1. ordered Ag3In0.5Ga0.5 in P4/mmm, #123: DFT (r2SCAN) nearest neighbours (Ag–Ag) 2.85 Å, nearest neighbours (Ag–Ga) 2.85 Å, nearest neighbours (Ag–In) 2.95 Å
2. ScHf3Ga12 in P4mm, #99: DFT (r2SCAN) interband ε2 (0.5 eV) 36, interband ε2 (0.75 eV) 29, interband ε2 (1 eV) 30, interband ε2 (1.25 eV) 32, interband ε2 (1.5 eV) 35, interband ε2 (2 eV) 40
3. CaAg4F6 in P1, #1: DFT (r2SCAN) theoretical least direct gap 1.23 eV
4. Sr2Cu2PuS5 in C2/m, #12: DFT (r2SCAN) electrons per atom (filled shells, Cu 3d) 9.7, band centre from the valence band top (filled shells, Cu 3d) -2.19 eV, electrons per atom (filled shells, Pu 6d) 2.5, electrons per atom (filled shells, Pu 5f) 5.1, band centre from the valence band top (filled shells, Pu 5f) -1.60 eV, electrons per atom (filled shells, S 3p) 4.9
5. CaCuSbSe3 in P21/m: DFT (r2SCAN) band centre from the valence band top (filled shells, Se 4p) -3.26 eV
6. BaPtAs in P213, #198: r2SCAN+rVV10 electrons per atom (filled shells, Ba 5p) 6.0, band centre from the Fermi level (filled shells, Ba 5p) -13.83 eV, electrons per atom (filled shells, Pt 5d) 9.2, band centre from the Fermi level (filled shells, Pt 5d) -3.52 eV, electrons per atom (filled shells, As 4s) 1.7, band centre from the Fermi level (filled shells, As 4s) -11.52 eV
7. Rb6ZnO4 in P63mc: DFT (r2SCAN) theoretical band gap 1.78 eV
8. Er2Au in Pnma, #62: DFT (r2SCAN) absorption of a small sphere in water (400 to 700 nm) 20 μm²/μm³, absorption of a small sphere in water (700 to 1350 nm) 5.8 μm²/μm³
9. La2GeRuO8 in C2: DFT (r2SCAN) Curie Weiss temperature -75 K
10. La4BiNS2 in Cmcm, #63: r2SCAN+rVV10 volume 27.4 Å³/atom
11. LaRu2RhGa4 in R-3m: DFT (r2SCAN) nearest neighbours (Rh–Ga) 2.50 Å, nearest neighbours (Ru–Ga) 2.56 Å, nearest neighbours (La–Ga) 3.13 Å
12. FePd3 in R-3m, #166: DFT (r2SCAN) unscreened plasma energy of free electrons 6.20 eV, least unscreened plasma energy over polarisations 5.07 eV, lowest plasmon 7.97 eV, plasmonic quality −ε1/ε2 at 633 nm 0.43, sunlight absorbed by an opaque piece 31 %, daylight through a 10 nm film 20 %
13. Ba3P3I2 in Pnma, #62: r2SCAN+rVV10 colour CIELAB (L*) 51, colour CIELAB (a*) -3, colour CIELAB (b*) -6, colour CIELAB (C*) 6
14. ZrVAt6 in P-31m, #162: r2SCAN+rVV10 net magnetic moment 0.00 μB/atom
15. ZrFeP in P4/nmm, #129: DFT (r2SCAN) mean spins with what they induce (Fe) 2.35 μB
16. NiMnSe4 in P2/m, #10: r2SCAN+rVV10 formation energy -0.47 eV/atom